Computed values

compound	system	theory	remark	result
amorphous In-Zn-O with In:Zn = 1:2	Zn atom (bonded to 4 O; 3.10 Å from the defect) at an O vacancy (charge +2; the missing O was bonded to 2 In and 2 Zn; nearest metals Zn at 2.2 Å, In at 2.5 Å, In at 2.6 Å, Zn at 2.7 Å and Zn at 3.1 Å)	LAK on r2SCAN geometries	such values missed their lab check; a learned potential made the glass; the sign means little, as η is near 1	⁶⁷Zn quadrupole coupling constant (C_Q) 17.1 MHz
bare silicon (001) surface with a 2×1 reconstruction	band of the As-H stretch of AsH2 bonded to Si (the higher in wavenumber of 2 such; one mode per cell) at the reacting site after the step AsH3(g) → AsH2* + H* (at the two atoms of one dimer (bare Si and bare C)), in-plane cell area of 2.4 nm²	r2SCAN+rVV10	the product may have lower forms	bond length averaged over the stretching bonds 1.522 angstrom; bond-parallel Cartesian force constant k∥ between the two bonded atoms 16.7 eV/Å²
clean low-quartz SiO₂(0001) terminated by siloxane bridges	band of the N-C stretch of CH2 bonded to C and N (mixed with the Si-N stretch of N bonded to two C and two Si; the 2nd highest in wavenumber of 3 such; one mode per cell) at the reacting site after the step Hf(NEtMe)4 → Hf(NEtMe)3* + NEtMe*, in-plane cell area of 1.4 nm²	r2SCAN+rVV10	the product may have lower forms; less sure, as it couples to atoms that were held	contrib. of named motion to band 32 %
4H-SiC(0001) surface with each topmost Si atom terminated by one H atom	etch step (*C)3Si• + CH2F2(g) → (*C)3SiF + CH2F(g) (the dangling bond taking F from CH2F2), simulation cell of 0.98 nm²	transition-state theory on RPBE//r2SCAN+rVV10	r2SCAN+rVV10 missed its lab check on barriers; on the hexagonally stacked one of this polytype's two terraces; semilocal DFT tends to lower or remove radicals' barriers	log10(r/s⁻¹) for barrier crossing per vacant site from the gas at 1 Torr and 25 °C -12.4; log10(r/s⁻¹) for barrier crossing per vacant site from the gas at 1 Torr and 250 °C -5.7; log10(r/s⁻¹) for barrier crossing per vacant site from the gas at 1 Torr and 600 °C -1.9
C_i near the SiO₂/4H-SiC(11̄00) interface	1.1 Å deep in a-SiO₂ from interface 1, 1 C + 1 O bonded in charge state +2, 1 O bonded in charge state -2	TASK	one site in one model; includes a wider rearrangement of the stack; its rebonding leaves an atom further out short of a bond; the same calculation in HSE06 missed its lab check	(+1/0) charge transition level above the VBM of 4H-SiC 1.12 eV; (0/-1) charge transition level above the VBM of 4H-SiC 2.59 eV
amorphous InGaZnO4 (cooled at 3 K/ps)	H atom (neighbours Ga at 1.56 Å (which has 3 O); nearest O at 2.66 and 2.68 Å) at an O vacancy holding one H (charge -1; as H on metal; the missing O was bonded to 3 Ga; nearest metals Ga at 1.7 Å, Ga at 2.0 Å, Ga at 2.2 Å, Ga at 3.0 Å and Zn at 3.3 Å)	LAK on r2SCAN geometries	such values missed their lab check, which had only other elements; a learned potential made the glass; metals trap two of the electrons, and in HSE06 such forms are almost never as stable as charge +1	²H QCC (C_Q) 0.087 MHz; ηQ 0.05
β-Si₃N₄	V_N–B_Si, at the N site with 3 Si neighbors (average distance 1.73 Å), spin moment 1 μB in the +1 charge state and 0 μB in the 0 charge state	HSE	one charge is never the lowest (negative U)	mass-weighted displacement ΔQ between charge states +1 and 0 2.80 amu^½ Å; largest shift in atomic position between the relaxed +1 and 0 charge states 0.35 angstrom
amorphous Ga-Zn-O with Ga:Zn = 1:5	Zn atom (neighbours O at 1.94, 1.97, 2.01 and 2.03 Å; nearest metal Zn at 2.81 Å), non-defective cell, melt-quench realization 5	HSE06 ΔSCF on r2SCAN geometries	not checked against measurements; a learned potential made the glass	EB(Zn 2p) − ⟨EB(Zn 2p, defect-free film)⟩ 0.14 eV